Ir/Ir(111), single adatom at an A-type step with alternating Ir and Mn edge atoms
functional: transition-state theory on RPBE with PBEsol's prefactor
remark: the same calculation in r2SCAN+rVV10 missed its lab check on barriers; the adatom is metastable, as it's lower once it enters or rearranges the surface; the added element's arrangement is assumed
terrace diffusion hop rate per path at 25 °C: 220000 s⁻¹
terrace diffusion hop rate per path at 100 °C: 6e+06 s⁻¹
terrace diffusion hop rate per path at 250 °C: 2.5e+08 s⁻¹
terrace diffusion hop rate per path at 400 °C: 2e+09 s⁻¹

Rh/Rh(111), single adatom at an A-type step with alternating Rh and W edge atoms
functional: transition-state theory on RPBE with PBEsol's prefactor
remark: the same calculation in r2SCAN+rVV10 missed its lab check on barriers; the added element's arrangement is assumed
terrace diffusion hop rate per path at 25 °C: 2.1e+08 s⁻¹
terrace diffusion hop rate per path at 100 °C: 1.3e+09 s⁻¹
terrace diffusion hop rate per path at 250 °C: 1.1e+10 s⁻¹
terrace diffusion hop rate per path at 400 °C: 3.7e+10 s⁻¹

a single Cu adatom at a B step (with a triangular microfacet), with Ta in every second site of its edge, of Cu(111)
functional: transition-state theory on RPBE with r2SCAN+rVV10's prefactor
remark: the same calculation in r2SCAN+rVV10 missed its lab check on barriers; the adatom is metastable, as it's lower once it enters or rearranges the surface; the added element's arrangement is assumed; only a scale, as the barrier is under 3 kT
terrace diffusion hop rate per path at 25 °C: 5.1e+11 s⁻¹
terrace diffusion hop rate per path at 100 °C: 6.8e+11 s⁻¹
terrace diffusion hop rate per path at 250 °C: 9.3e+11 s⁻¹
terrace diffusion hop rate per path at 400 °C: 1.1e+12 s⁻¹

single adsorbed Ru atom at a B step on Ru(0001) with a triangular microfacet and an ordered W in every third edge site
functional: transition-state theory on PBEsol
remark: the same calculation in r2SCAN+rVV10 missed its lab check on barriers; the added element's arrangement is assumed
terrace diffusion hop rate per path at 25 °C: 0.87 s⁻¹
terrace diffusion hop rate per path at 100 °C: 300 s⁻¹
terrace diffusion hop rate per path at 250 °C: 240000 s⁻¹
terrace diffusion hop rate per path at 400 °C: 9.5e+06 s⁻¹

a single Pd adatom at an A step (with a square microfacet) of Pd(111)
functional: transition-state theory on r2SCAN+rVV10 with PBEsol's prefactor
remark: this method missed its lab check on barriers; the slab's magnetism may be an artefact
terrace diffusion hop rate per path at 25 °C: 1.1e+10 s⁻¹
terrace diffusion hop rate per path at 100 °C: 3.2e+10 s⁻¹

single Ta adatom at a close-packed step on vicinal Mo(110)
functional: transition-state theory on RPBE with r2SCAN+rVV10's prefactor
remark: the same calculation in r2SCAN+rVV10 missed its lab check on barriers
terrace diffusion hop rate per path at 25 °C: 1700 s⁻¹
terrace diffusion hop rate per path at 100 °C: 100000 s⁻¹
terrace diffusion hop rate per path at 250 °C: 1.1e+07 s⁻¹
terrace diffusion hop rate per path at 400 °C: 1.5e+08 s⁻¹

a single Ni adatom at an A step (with a square microfacet) of Co(0001)
functional: transition-state theory on r2SCAN+rVV10 with RPBE's prefactor
remark: this method missed its lab check on barriers; only a scale, as the barrier is under 3 kT
terrace diffusion hop rate per path at 100 °C: 1.7e+11 s⁻¹
terrace diffusion hop rate per path at 250 °C: 3.8e+11 s⁻¹
terrace diffusion hop rate per path at 400 °C: 5.8e+11 s⁻¹

single Au adatom at a square-microfacet (A-type) step on the Ni(111) surface
functional: transition-state theory on r2SCAN+rVV10 with RPBE's prefactor
remark: this method missed its lab check on barriers; only a scale, as the barrier is under 3 kT
terrace diffusion hop rate per path at 100 °C: 5e+10 s⁻¹
terrace diffusion hop rate per path at 250 °C: 1.2e+11 s⁻¹
terrace diffusion hop rate per path at 400 °C: 1.9e+11 s⁻¹

a single Al adatom at an A step (with a square microfacet), with Ge in every second site of its edge, of Al(111)
functional: transition-state theory on r2SCAN+rVV10
remark: this method missed its lab check on barriers; the adatom is metastable, as it's lower once it enters or rearranges the surface; the added element's arrangement is assumed; only a scale, as the barrier is under 3 kT
terrace diffusion hop rate per path at 25 °C: 5.5e+11 s⁻¹
terrace diffusion hop rate per path at 100 °C: 7.7e+11 s⁻¹
terrace diffusion hop rate per path at 250 °C: 1.1e+12 s⁻¹
terrace diffusion hop rate per path at 400 °C: 1.4e+12 s⁻¹